Simulation summary

| crystal | space group | case | theory | result |
|---|---|---|---|---|
| N2ScZr | R-3m | spin-orbit: if heavy | r²SCAN | line resistivity at 8 nm linewidth and 300 K (square cross-section, r2SCAN with any spin-orbit coupling correction) 26.3 μΩ·cm |
| TiNb2AlB8 | P6/mmm | - | r²SCAN | line resistivity at 8 nm linewidth and 300 K (square cross-section, r2SCAN with any spin-orbit coupling correction) 25.9 μΩ·cm; Drude momentum relaxation time of electrons at room temperature in r2SCAN, with any spin-orbit coupling correction included 15.2 fs; phonon-limited resistivity at 77 K from the Ziman formula (r2SCAN, including any spin-orbit correction) 0.70 μΩ·cm; plasma frequency (r2SCAN, with any SOC correction) 5.18 eV; relative increase in electron-phonon resistivity with temperature at room temperature in r²SCAN (spin-orbit correction included, if any) 0.480 % per K; maximum-to-minimum directional resistivity ratio from r2SCAN with any spin-orbit coupling correction 1.22 |
| ScTi4C4O | P4/nmm | - | r²SCAN | line resistivity at 8 nm linewidth and 300 K (square cross-section, r2SCAN with any spin-orbit coupling correction) 41.0 μΩ·cm; Drude momentum relaxation time of electrons at room temperature in r2SCAN, with any spin-orbit coupling correction included 13.3 fs; phonon-limited resistivity at 77 K from the Ziman formula (r2SCAN, including any spin-orbit correction) 1.62 μΩ·cm; plasma frequency (r2SCAN, with any SOC correction) 3.25 eV; phonon-limited temperature coefficient of resistivity α (300 K) 0.504 % per K; maximum-to-minimum directional resistivity ratio from r2SCAN with any spin-orbit coupling correction 12.46 |
| CNTi2 | R-3m | spin-orbit: if heavy | r²SCAN | line resistivity at 8 nm linewidth and 300 K (square cross-section, r2SCAN with any spin-orbit coupling correction) 24.2 μΩ·cm |
| Sc3CdO | Pm-3m | spin-orbit: if heavy | r²SCAN | line resistivity at 8 nm linewidth and 300 K (square cross-section, r2SCAN with any spin-orbit coupling correction) 36.4 μΩ·cm |
| NZr2 | P4_2/mnm | spin-orbit: if heavy | r²SCAN | line resistivity at 8 nm linewidth and 300 K (square cross-section, r2SCAN with any spin-orbit coupling correction) 22.3 μΩ·cm |
| Mg2InB2 | P63/mmc | spin-orbit: if heavy | r²SCAN | line resistivity at 8 nm linewidth and 300 K (square cross-section, r2SCAN with any spin-orbit coupling correction) 17.8 μΩ·cm |
| Be15LiPd2 | R-3m | - | r²SCAN | line resistivity at 8 nm linewidth and 300 K (square cross-section, r2SCAN with any spin-orbit coupling correction) 29.1 μΩ·cm; Drude momentum relaxation time of electrons at room temperature in r2SCAN, with any spin-orbit coupling correction included 17.5 fs; phonon-limited resistivity at 77 K from the Ziman formula (r2SCAN, including any spin-orbit correction) 0.74 μΩ·cm; plasma frequency (r2SCAN, with any SOC correction) 3.94 eV; phonon-limited temperature coefficient of resistivity α (300 K) 0.514 % per K; maximum-to-minimum directional resistivity ratio from r2SCAN with any spin-orbit coupling correction 2.82 |
| B6MgSc2 | Cmmm | - | r²SCAN | line resistivity at 8 nm linewidth and 300 K (square cross-section, r2SCAN with any spin-orbit coupling correction) 18.4 μΩ·cm; Drude momentum relaxation time of electrons at room temperature in r2SCAN, with any spin-orbit coupling correction included 25.6 fs; phonon-limited resistivity at 77 K from the Ziman formula (r2SCAN, including any spin-orbit correction) 0.25 μΩ·cm; plasma frequency (r2SCAN, with any SOC correction) 4.47 eV; phonon-limited temperature coefficient of resistivity α (300 K) 0.569 % per K; maximum-to-minimum directional resistivity ratio from r2SCAN with any spin-orbit coupling correction 2.57 |
| ZrTi4C5 | R-3m | spin-orbit: if heavy | r²SCAN | line resistivity at 8 nm linewidth and 300 K (square cross-section, r2SCAN with any spin-orbit coupling correction) 48.1 μΩ·cm |
| Y2BeSi3 | P6/mmm | spin-orbit: if heavy | r²SCAN | line resistivity at 8 nm linewidth and 300 K (square cross-section, r2SCAN with any spin-orbit coupling correction) 42.5 μΩ·cm |
| Sc3SiB5 | Amm2 | - | r²SCAN | line resistivity at 8 nm linewidth and 300 K (square cross-section, r2SCAN with any spin-orbit coupling correction) 20.3 μΩ·cm; Drude momentum relaxation time of electrons at room temperature in r2SCAN, with any spin-orbit coupling correction included 18.7 fs; phonon contribution to the electrical resistivity at 77 K (Ziman formula) 0.38 μΩ·cm; plasma frequency (r2SCAN, with any SOC correction) 4.81 eV; relative increase in electron-phonon resistivity with temperature at room temperature in r²SCAN (spin-orbit correction included, if any) 0.517 % per K; maximum-to-minimum directional resistivity ratio from r2SCAN with any spin-orbit coupling correction 1.65 |